formula  symmetry  system  theory  result
EuMoO4 (europium(II) molybdate)  I4_1/a  -  DFT-PBEsol  largest local magnetic moment (spin contribution) 6.540 μ_B
AuCo2Cu2Hf3  Ama2  -  DFT-PBEsol  formation energy from the elements -0.35 eV atom⁻¹
MnRu2W  Fm-3m  -  DFT-PBEsol  length of lattice vector a 6.069 Å
Al6Co2RhRu3  Cmmm  -  hybrid DFT (HSE06)  average volume per atom 12.6 Å³/atom
SrMgAg2In2  P-3m1  (11-20) surface, 9.4 Å film  DFT (r2SCAN)  surface energy σ 0.78 J/m²
Cd2Se3Zn  P31m  (10-10) surface, 12.6 Å film  Stillinger-Weber (force field)  surface energy σ 0.82 J/m²
B2CaIr2  Fddd  (0 1 0) surface, 4.6 Å film  SevenNet-0 (machine-learned potential)  surface energy σ 1.47 J/m²
AlAsSZn  R3m  (11-20) surface, 9.8 Å film  DFT-PBEsol  IP 5.56 eV